{"formula": "reaction Ru(CH2CHCHCH2)(PhEt)* → Ru(PhEt)* + CH2CHCHCH2* on Ru(0001) precovered with 7.5 CO per nm²", "case": "1.59 nm² cell, PhEt: ethylbenzene", "xc": "rev-vdW-DF2", "remark": "this method missed its lab check on clean surfaces' barriers; an adsorbate's ring lies on the surface, and has nearly left its metal; an adsorbed state may be short-lived; a lower path may have been missed; only an estimate, as no saddle converged", "activation energy from the adsorbed reactant [eV]": 1.90}
{"formula": "reaction Cu(iPr-amd)* → Cu(CH3CH(CH2)NC(CH3)NCH(CH3)CH3)* + H* on Al-terminated θ-CuAl2(001) precovered with 1.1 iPr-amd per nm²", "case": "1.83 nm² cell, iPr-amd: N,N'-diisopropylacetamidinate", "xc": "rev-vdW-DF2", "remark": "this method missed its lab check on clean surfaces' barriers", "activation energy from the adsorbed reactant [eV]": 1.60, "transition-state energy relative to the gas-phase reactant [eV]": -2.82, "change in transition-state energy from the clean surface, with both energies relative to the gas [eV]": 0.04}